Computed values

| formula | system | theory | remark | isotropic part of the ¹H hyperfine tensor [MHz] | A<sub>min</sub>(¹H) (hyperfine principal value of smallest magnitude) [MHz] | principal value of A(¹H) with the second-largest magnitude [MHz] | ¹H HFCC (largest-magnitude principal component) [MHz] |
|---|---|---|---|---|---|---|---|
| amorphous InGaZnO<sub>4</sub> generated with a cooling rate of 270 K/ps | H atom (neighbours Ga at 1.63 Å (which has 3 O), Zn at 2.02 Å (4 O), In at 2.19 Å (5 O); nearest O at 2.54 and 2.63 Å) at an O vacancy holding one H (charge 0; as H on metal; the missing O was bonded to 2 In, 1 Ga and 1 Zn; nearest metals Ga at 1.8 Å, Zn at 1.8 Å, In at 2.3 Å, In at 3.5 Å and In at 3.6 Å) | LAK on r²SCAN geometries | not checked against measurements; a learned potential made the glass; this form is never the stable one in HSE06 | 7.2 | 6.0 | 6.5 | 9.0 |